Simulation summary

1. Zr6IrCu5 (010) (space group Cmmm), t_film = 20.4 Å: HSE06 calculated energy band gap 0.00 eV
2. U4CoPt3Sn2 (space group Amm2): PBEsol calculated energy band gap 0.00 eV
3. AgInSe2 (space group R-3m): r²SCAN (remark: doubtful: the average over energy may be far from the value at the Fermi level itself, and can even change the other way) DOS within ~0.4 eV of E_F 0.268 states/eV per atom
4. A15 Nb3Ir, zirconium incorporated on the iridium sublattice, 1 out of 8: PBEsol DOS within ~0.4 eV of E_F 0.824 states/eV per atom
5. CdSnBi2 (space group I-42d), neutral tin-on-cadmium antisite, 32-atom supercell, referenced to the pure elements: PBEsol (remark: doubtful) formation energy E_f 0.27 eV
6. Mg6Pd8SbAs (space group P2/m): rMS-RPBEl (remark: doubtful: it includes the strain energy of another functional's geometry) formation enthalpy -0.67 eV per atom
7. Cs2AuBi (space group Cmcm), tellurium incorporated on the bismuth sublattice, 1 out of 8: r²SCAN substitutional energy -0.39 eV
8. Pt7AlGe2 (space group I4/mmm), antimony incorporated on the germanium sublattice, 1 out of 6: optB88-vdW (remark: doubtful: it includes the strain energy of another functional's geometry) substitutional energy 0.64 eV
9. Ta3NbV2C3 (space group Cm): r²SCAN DOS within ~0.4 eV of E_F 0.382 states/eV per atom
10. TiV3Mo8 (space group P-4m2): PBEsol calculated energy band gap 0.00 eV
11. Ti7GaN2 (space group Fm-3m), phosphorus incorporated on the nitrogen sublattice, 1 out of 8: r²SCAN cell parameter a 8.356 angstrom, doped-site bond distance d_avg, averaged over the 6 nearest neighbours 2.238 angstrom, relative change in mean atomic volume 3.684 %
12. K2MnHgCl6 (110) (space group P-1), t_film = 14.4 Å: r²SCAN (remark: not the ground state) CBM depth below vacuum 4.08 eV